Calculated properties

When an H atom (neighbours Zn at 1.74 Å (which has 3 O), Zn at 1.85 Å (4 O), In at 2.13 Å (6 O); nearest O at 2.18 and 2.34 Å) with the most spin in its sphere at interstitial H (charge 0; as H on metal; nearest metals Zn at 1.7 Å, Zn at 1.9 Å, In at 2.1 Å, In at 2.7 Å and Zn at 3.1 Å) in amorphous In-Zn-O with In:Zn = 1:3 is calculated with r2SCAN (remark: a learned potential made the glass; the structure isn't a minimum in HSE06; this form is never the stable one in HSE06), the net s spin on the atom (in its PAW sphere) is 0.168 electrons. We ran r2SCAN-D4/SMD//B3LYP-D4 with no outer waters and a literature proton hydration energy on the aqueous-phase deprotonation reaction [In(H$_3$SiO$_4$)(H$_2$O)$_5$]²⁺ → [In(H$_3$SiO$_4$)(OH)(H$_2$O)$_4$]⁺ + H⁺ (ligand, in any protonation state: silicate) (remark: the same calculation in ωB97M-V/SMD missed its lab check; the method's mean absolute error on like measurements is 4.0 log units) and found that its pKa at 25 °C is 1.4. When Sn_Au at the ISF on the (111) plane in Au (space group Fm$\bar{3}$m, cubic) (ΔE = E(site) − E(bulk site)) is calculated with r2SCAN (VASP) (remark: not checked against measurements), the site energy (1.2 Å from the fault's middle, in hexagonal stacking) is -0.085 eV, the site energy (3.6 Å from the fault's middle, in cubic stacking) is -0.038 eV, the site energy (6.0 Å from the fault's middle, in cubic stacking) is -0.007 eV and the site energy (10.7 Å from the fault's middle, in cubic stacking) is 0.000 eV. We ran HSE06 (partly with r2SCAN force constants) + T-matrix and Boltzmann transport on a substitutional oxygen impurity at the nitrogen site (O$_{\mathrm{N}}$) in β-N$_4$Si$_3$ (isotropic average, 1 × 10²⁰ cm⁻³ defects of charge -1 at the N(2c) site on the C$_3$ axis, excluding scattering by free carriers) (remark: the same calculation in r2SCAN missed its lab check on dopants that give free carriers; the defect's scattering is probably a little low; this method makes the pure crystal's conductivity far too high) and found that its lattice thermal conductivity at 200 K is 170 W/(m K), its lattice thermal conductivity at 400 K is 85.0 W/(m K) and its lattice thermal conductivity at 600 K is 58.2 W/(m K). We ran r2SCAN on the Σ5 (310)[001] symmetric tilt coincidence-site-lattice boundary in CsCl-type RuAl with Ta occupying the Al site (solute concentration at the boundary of 1 atom/0.84 nm²) (remark: not checked against measurements) and found that its Rice-Wang change in the work of separation per solute atom (negative if embrittling) (solute at its most stable site on either fracture surface) is -0.13 eV, its change in the work of separation per area (solute at its most stable site on either fracture surface) is -0.02 J/m² and its free-surface segregation energy from a substitutional site in bulk RuAl (negative if bound) (solute at its most stable site on either fracture surface) is 0.19 eV. We ran PBEsol on the band of the antisymmetric Si-H stretch of SiH2 bonded to Cl and Si (one mode per cell) at the reacting site after the step SiH2Cl2(g) → SiH2Cl* + Cl* (at two bonded surface atoms (bare Si and bare Si)) on (110)-oriented silicon with hydrogen surface termination outside the reaction site (1.3 nm² supercell) (remark: the product may have lower forms) and found that its harmonic wavenumber is 2157 cm-1. We ran optB88-vdW//rev-vdW-DF2 on the reaction Cu(acac)* + O* → Cu* + CH3C(O)2CHC(CH3)O* on Cu(111) (acac: acetylacetonate) (remark: the same calculation in rev-vdW-DF2 missed its lab check; the saddle is only one stage's, and another may be higher; DFT didn't follow the whole path) and found that its activation barrier from the separately adsorbed reactants is 1.18 eV. We ran r2SCAN on a substitutional gold impurity at the titanium site (Au$_{\mathrm{Ti}}$) in CTi (space group Fm$\bar{3}$m, cubic) (remark: not checked against measurements) and found that its solution energy (against bulk Au and bulk Ti) is 7.22 eV. We ran transition-state theory on r2SCAN+rVV10 on the reaction HfCp(NMe2)3 → C11H22HfN3* + H* (by C-H scission; HfCp(NMe2)3 = (cyclopentadienyl)tris(dimethylamido)hafnium) at a full inhibitor layer of aniline (bound by aniline → C6H6N* + ½ H2; 2.0 per nm²), less one molecule per cell, on bare W(110) (1.48 nm² cell, gas at 10 Pa) (remark: not checked against measurements; an unconfirmed saddle; with estimated vibrations) and found that its log10 of the net rate per site in s⁻¹, ignoring competing reactions (150 °C) is 4.0, its log10 of the net rate per site in s⁻¹, ignoring competing reactions (250 °C) is 4.1 and its log10 of the net rate per site in s⁻¹, ignoring competing reactions (350 °C) is 4.0. When adsorption system of HfCl$_4$ on hydroxylated Y$_2$O$_3$(111) (bixbyite), 3.1 bridging OH nm^-2 (undissociated, 0.52 molecules/nm²) is calculated with r2SCAN+rVV10 (remark: at best metastable, as a reacted form is lower in r2SCAN+rVV10; a bond of the surface opens), the deformation energy of the surface is 3.99 eV, the deformation energy of the adsorbate is 2.70 eV, the interaction energy of the deformed adsorbate and surface is -10.33 eV, the nonlocal dispersion term of the adsorption energy is -0.53 eV, the zero-point energy change on adsorption is 0.02 eV and the highest harmonic wavenumber of the adsorbate is 326 cm-1. When the etch step HCl(g) → Cl (on 1 Ni) + H (on 1 O) (HCl splitting its H-Cl bond, starting over Ni and O) on bare NiO(100) (1.38 nm² cell) is calculated with r2SCAN+rVV10 (remark: no Hubbard U), the zero-point correction to the reaction energy (from the separated reactants to the product) is 0.14 eV. We ran transition-state theory on ωB97M-V//r2SCAN+rVV10 on the reaction [C2H3O2]* + Ru(tmm)(CO)3 → [C2H3O2]Ru(tmm)(CO)2* + CO (Ru(tmm)(CO)3 = tricarbonyl(trimethylenemethane)ruthenium) at a full inhibitor layer of acetic acid (bound by AcOH + OH* → C2H3O2* + H2O; 5.4 per nm²), less one molecule per cell, on a-Al$_2$O$_3$ with a surface OH coverage of 7.2 per nm² (1.11 nm² supercell, gas pressure 10 Pa) (remark: not checked against measurements; an unconfirmed saddle; one patch of a glass that a learned potential made; the reference layer relaxed to a lower form; the slab has a lower form; with estimated vibrations) and found that its Arrhenius activation energy of the reaction from the adsorbed state (250 °C) is 1.81 eV, its log10 of the rate constant of the reaction from the adsorbed state in s⁻¹ (250 °C) is -5.5, its log10 of the reverse rate constant in s⁻¹ (250 °C) is 4.4 and its log10 of the reaction probability per collision (250 °C) is -18.0. We ran HSE06 on r2SCAN geometries on an O atom (bonded to 4 In; 3.77 Å from the defect) at interstitial H (charge +1; as a hydroxyl; nearest metals In at 2.5 Å, In at 2.6 Å, In at 2.7 Å, In at 2.7 Å and In at 2.7 Å) in amorphous form of In$_2$O$_3$ (remark: such values missed their lab check; a learned potential made the glass; the sign means little, as η is near 1) and found that its quadrupole coupling C_Q of ¹⁷O is 2.16 MHz. When (Sc, Li) co-doped anatase TiO$_2$ (1 Sc_Ti + 1 Li_i in 8 f.u.) (relaxed to zero stress, lowest-energy configuration sampled, SG P1, axes as in ideal anatase, a ≤ b) is calculated with PBEsol on r2SCAN+rVV10 geometries (remark: not checked against measurements; functionals give different space groups), the mean Born effective charge of O along a is -3.14 e, the mean Born effective charge of O along b is -3.10 e, the mean Born effective charge of O along c is -2.73 e, the mean Born effective charge of Li along a is 0.91 e, the mean Born effective charge of Li along b is 0.87 e and the mean Born effective charge of Li along c is 0.95 e. When a substitutional niobium impurity at the hafnium site (Nb$_{\mathrm{Hf}}$) in monoclinic HfO$_2$ (space group P2$_1$/c, monoclinic) (charge -1, spin 1, about C1 symmetry, nucleus: Nb with 7 O at 2.11 to 2.28 Å, part of the defect and with the most spin) is calculated with DD-PBE0 on HSE06 geometries, the net spin on the atom (in its Voronoi cell) is 1.478 electrons. We ran transition-state theory on r2SCAN+rVV10 on the reaction Si-F + HCl → Si-Cl + HF of one molecule with one Si-F bond in FSG (SiOF) with 7 at.% F (modeled as Si$_{36}$F$_8$O$_{68}$) (a single 1.57 Å bond taken as typical, Si under attack has 1 Si–F and 3 Si–O bonds, leaving F is bonded to 1 Si) (remark: not checked against measurements; the glass is a bond-switching model; may be several orders of magnitude too high; no tunnelling or back reaction) and found that its log10 of the rate constant in s⁻¹ (once the molecule is beside the bond, 25 °C) is -20.9 and its log10 of the rate per bond in s⁻¹ (in equilibrium with the gas at 1 bar, 25 °C) is -21.0. We ran ωB97M-V/SMD//B3LYP-D4 with no outer waters on the aqueous conversion of [BaF(OH)(H2O)7] (distorted tricapped trigonal prismatic, singlet) to [BaF(OH)(H2O)5] (capped trigonal prismatic, singlet) (H₂O(l) used to balance the equation) (remark: not checked against measurements) and found that its standard Gibbs energy change at 25 °C is -6.6 kJ/mol. When CO/(2×2)-O/Ir(111) with a quarter monolayer of fcc-site O (undissociated, 0.98 molecules/nm²) is calculated with r2SCAN+rVV10 (remark: not checked against measurements), the adsorption energy (negative if bound) is -2.39 eV. When Pca21-phase Hf$_{0.5}$Zr$_{0.5}$O$_2$ doped with 6.25% Gd and 6.25% Sc (cation-site basis) and containing 3.12% compensating O vacancies (O-site basis) (unstressed, one Hf$_{14}$Zr$_{14}$Gd$_2$Sc$_2$O$_{62}$ SQS, +P to −P along the lowest unconstrained path located, 32 f.u. switched) is calculated with HSE06 on r2SCAN+rVV10 geometries (remark: not checked against measurements; the polar phase is strongly distorted), the switching barrier is 32.9 meV per formula unit. When a (112)-oriented surface of MoSi$_2$ (space group I4/mmm, tetragonal) (outer planes as cut: Mo/Si/Si/Mo at depths of 0.0/0.6/1.3/2.0 Å, axes: 3.2 × 3.2 × 7.9 Å) is calculated with r2SCAN+rVV10//rev-vdW-DF2 (remark: not checked against measurements), the surface energy (at mid-range chemical potentials) is 3.49 J/m2. We ran harmonic transition-state theory on optB88-vdW//rev-vdW-DF2 on the reaction NH2* + O* → NH* + OH* on Pt(111) (remark: the same calculation in rev-vdW-DF2 missed its lab check on barriers) and found that its log10 of the forward rate constant in s⁻¹ (200 °C, per site at unit coverages) is 3.8, its log10 of the forward rate constant in s⁻¹ (300 °C, per site at unit coverages) is 5.5, its log10 of the forward rate constant in s⁻¹ (400 °C, per site at unit coverages) is 6.6 and its log10 of the backward rate constant in s⁻¹ (300 °C, per site at unit coverages) is 4.5. When a neutral He atom interacting with a neutral Hg atom in vacuum (head-on impact, CM-frame energies, lowest electronic state obtained) is calculated with scalar-relativistic ωB97M-V (remark: not checked against measurements), the distance of closest approach (at 1000 eV) is 0.3083 Å and the distance of closest approach (at 3000 eV) is 0.1874 Å. When the reaction Si-CH3 + HCl → Si-Cl + CH4 of one molecule with one Si-CH3 bond in OSG network (SiCOH) of composition Si$_{30}$C$_{10}$O$_{55}$H$_{30}$ with a third as many CH3 groups as silicon atoms (for one 1.84 Å Si–C bond selected for low product energy, attacked Si coordinated by 3 O and 1 C, leaving C by 3 H and 1 Si, at 111°, 111° and 111° to the breaking bond) is calculated with rev-vdW-DF2 on r2SCAN+rVV10 geometries (remark: not checked against measurements; the glass is a bond-switching model), the energy of the molecule beside the bond before it reacts (relative to the free gas and the empty glass) is -0.43 eV. When gaseous Mo(EtCp)(CO)⁺ (triplet, cation of: carbonyl(ethylcyclopentadienyl)molybdenum) is calculated with r2SCAN-D4//ωB97X-D3(BJ) (remark: the singlet is spin-contaminated, so the true gap may differ much), the electronic energy of the singlet relative to the triplet is 0.36 eV. When gaseous GaEt2Cl (name: chlorodiethylgallium) is calculated with B2GP-PLYP-D3(BJ)//ωB97X-D3(BJ) (remark: not checked against measurements), the adiabatic ionization energy is 8.70 eV, the adiabatic electron affinity is 0.45 eV and the anion vertical detachment energy is 1.44 eV. When gaseous IrOI⁻ (doublet, anion of: iodooxoiridium) is calculated with ωB97X-D3(BJ) (remark: a ground state's spin is unsure), the harmonic wavenumber (mode 1 of 3 in ascending order) is 103 cm-1, the harmonic wavenumber (mode 2 of 3 in ascending order) is 199 cm-1 and the harmonic wavenumber (mode 3 of 3 in ascending order) is 950 cm-1. When the reaction Mo(CH3NCH2)(N(CH3)2)* → Mo(N(CH3)2)* + CH3NCH2* on Mo(321) is calculated with rev-vdW-DF2 (remark: this method missed its lab check), the activation barrier from the adsorbed reactant is 0.78 eV. When the gas-phase abstraction BBr3 + CH3 → BBr2 + CH3Br is calculated with r2SCAN-D4//ωB97X-D3(BJ) (remark: the same calculation in ωB97M-V missed its lab check on activation energies; the saddle lies below the separated products), the activation enthalpy at 298 K (from separated reactants, doublet path) is 95.3 kJ/mol. We ran RPBE ΔSCF on r2SCAN+rVV10 geometries on a surface Co atom (bonded to 6 Si, and to N of the adsorbate; 0.5 Å below the adsorbate-free surface's top heavy atom; one of 2 alike) beside reacted NF3 (split into N (on Co and Si) and 3 × F (on Si)) on bare CoSi2(111), ending in a Si-Co-Si trilayer (coverage 0.91 per nm²) (remark: its lab check passed, but had no case like this; its calibration, in a metal, may not carry over; other products may be lower) and found that its core-level Co 2p3/2 binding energy (from the Fermi level, calibrated to one measured line) is 778.23 eV. When SiH2(NHtBu)2 adsorbed on bare monoclinic ZrO2(-111) (undissociated, 0.75 molecules/nm²) is calculated with r2SCAN+rVV10, the shortest bond from adsorbate N to surface Zr is 2.46 Å, the shortest bond from adsorbate H to surface Zr is 2.09 Å, the shortest bond from adsorbate Si to surface O is 1.73 Å, the shortest hydrogen bond (N-H···O, from the adsorbate's H to the acceptor) is 2.27 Å, the largest change in Si-H bond length on adsorption is 0.192 Å and the largest change in Si-N bond length on adsorption is 0.136 Å. We ran r2SCAN+rVV10 on a free-standing (110) film of 18 cation layers cut from anatase (I41/amd) TiO2 (bare) (remark: not checked against measurements; these methods wrongly put other TiO2 phases below rutile) and found that its energy relative to the bulk rutile (P42/mnm) phase is 264.0 meV per cation and its energy of the crystal that it was cut from relative to the bulk rutile (P42/mnm) phase is -4.3 meV per cation. When Gd on Si's site in 4H-SiC (space group P63mc) (4H polytype, quasi-cubic (k) Si site, charge -1, no free-carrier scattering, averaged over directions) is calculated with r2SCAN + T-matrix and Boltzmann transport (remark: this method missed its lab check on dopants that give free carriers; the defect's scattering is probably a little low), the threshold defect concentration (lowering the lattice thermal conductivity at 300 K by 10%) is 1.6e+18 cm⁻³ and the threshold defect concentration (lowering the lattice thermal conductivity at 300 K by 50%) is 3.2e+19 cm⁻³.